DFT results

HSE06 ΔSCF on r²SCAN+rVV10 geometries run on amorphous SiO2 with 4.1 Si-CH3 groups/nm², surface C atom (bonded to 3 H, and to C of the adsorbate; 0.8 Å below the adsorbate-free surface's top heavy atom) beside reacted C2H4 (turned into C3H7 (with CH3 from the slab, on Si)), 0.69 nm⁻² coverage (remark: its lab check passed, but had no case like this; one small patch, and a learned potential made the glass; other products may be lower) finished: C 1s XPS peak position on a binding-energy scale zeroed at the adsorbate-free surface's vacuum level and calibrated with one measured line = 289.53 eV